First-principles data

optB88-vdW//rev-vdW-DF2 predicts that the reaction Ru(CH2CHCH2)2(cod)* → Ru(CH2CHCH2)(CH2CCH2)(cod)* + H* on Ru(0001) (cod: 1,5-cyclooctadiene) (remark: the same calculation in rev-vdW-DF2 missed its lab check; it probably has a faster way to split) has an Ea from the adsorbed reactant of 0.52 eV and an apparent activation energy relative to the gas-phase reactant of -0.94 eV.
HSE06 ΔSCF on r2SCAN+rVV10 geometries predicts that a Si atom (in SiH3; bonded to 3 H, and to Si of the surface) of reacted SiH3(NMe2) (split into SiH3 (on Si) and C2H6N (on Si)) on bare Si(100), with buckled dimers (p(2×2)) (coverage 0.85 per nm²) (remark: not checked against measurements; other products may be lower) has a core-level Si 2p3/2 binding-energy shift (relative to Si bonded to 3 H and N in gaseous SiH3(NMe2)) of -1.75 eV.
r2SCAN predicts that an O atom (neighbours Zn at 1.89 Å (which has 4 O), Ga at 2.03 Å (5 O), Ga at 2.29 Å (5 O); H at 0.995 Å; 1.0 Å from the defect) at interstitial H (charge 0; as a hydroxyl; nearest metals Ga at 2.1 Å, Ga at 2.4 Å, Zn at 2.4 Å, Ga at 2.6 Å and Ga at 3.3 Å) in amorphous mixed oxide of indium, gallium and zinc in the atomic proportions 1:4:1 (remark: not checked against measurements; a learned potential made the glass; it may ionize in a larger cell; this form is never the stable one in HSE06) has a ¹⁷O a_iso of -79.0 MHz, a smallest-magnitude principal component of the oxygen-17 hyperfine interaction of -66.0 MHz, an intermediate-magnitude principal value of the ¹⁷O hyperfine tensor of -66.0 MHz and a largest-magnitude ¹⁷O A-tensor principal component of -103 MHz.
r2SCAN+rVV10 predicts that an inhibitor layer of (diethylamino)trimethylsilane (bound by SiMe3(NEt2) → SiC7H18N* + ½ H2) on clean (110) facet of W (surface cell area 1.48 nm², 0.7 molecules nm⁻²) has a surface coverage θ from the molecules' van der Waals radii of 0.33, a diameter of the largest gap in the layer of 7.0 Å and a mean molecular height above the surface, measured to the topmost atom of 5.4 Å.
r2SCAN ΔSCF on r2SCAN+rVV10 geometries predicts that a C atom (bonded to O and Mo, and to 3 Mo of the surface; C-O 1.36 Å, C-Mo 2.51 Å, C-surface Mo 2.02 to 2.28 Å; one of 2 alike) of intact adsorbed Mo(CO)6 on uncovered (110) face of molybdenum (coverage = 0.89/nm2) (remark: not checked against measurements; partly dissociated, with a bond stretched by over 18%) has a chemical shift ΔEb of the C 1s photoelectron line after adding the work function of the surface without adsorbates, taking C attached to O and Mo in gas-phase Mo hexacarbonyl as zero of -4.54 eV, an initial-state part of the C 1s shift (relative to C bonded to O and Mo in gaseous hexacarbonylmolybdenum, after adding the adsorbate-free surface's work function) of -0.99 eV and a final-state (screening) part of the C 1s shift (relative to C bonded to O and Mo in gaseous hexacarbonylmolybdenum, after adding the adsorbate-free surface's work function) of -3.55 eV.
r2SCAN+rVV10//rev-vdW-DF2 predicts that the reaction Ni(EtCp)2(g) + 2 SiH3CH3(g) → NiSi2(s) + 2 cyclo[C(CCH2)CHCHCHCH](g) + 6 H2(g) + 2 CH3(g) (remark: this method missed its lab check, putting depositions too far uphill) has an electronic energy change of the reaction, ΔE of 8.94 eV, a reaction free energy at 200 °C with each gas at 1 bar of 3.51 eV, a reaction free energy at 300 °C with each gas at 1 bar of 2.60 eV and a reaction free energy at 400 °C with each gas at 1 bar of 1.68 eV.
RPBE ΔSCF on r2SCAN+rVV10 geometries gives a C atom (bonded to H and 2 C, and to O of the surface) of intact adsorbed aniline on Ir(111)-(2×2) with 0.25 ML of O in fcc sites (coverage = 0.98/nm2) (remark: not checked against measurements; a bond of the surface opens) a ΔEB(C 1s) with Φ of the adsorbate-free surface added, referenced to the C site in gaseous PhNH2 bonded to H and 2 C at heavy-atom distances of 1.39 and 1.39 Å of 1.16 eV.
r2SCAN gives a Zn atom (neighbours O at 1.95, 1.97 and 2.03 Å; H at 1.61 Å; nearest metal Zn at 2.80 Å; 1.61 Å from the defect) at interstitial H (charge -1; as H on metal; nearest metals Zn at 1.6 Å, Zn at 1.9 Å, In at 2.5 Å, Zn at 2.7 Å and In at 2.8 Å) in melt-quenched amorphous InGaZnO₄ (quench rate 3 K/ps) (remark: not checked against measurements; a learned potential made the glass; usually not the lowest form at this charge; includes a lasting rearrangement of the glass; without the cell's charged background, about 0.2 eV higher per unit of positive charge; with the core hole its sign may differ) an initial-state Zn 1s core-level binding energy shift relative to the Zn average in the defect-free film of 0.35 eV and an initial-state Zn 1s core-level binding energy shift relative to the same atom in the defect-free structure of 0.04 eV.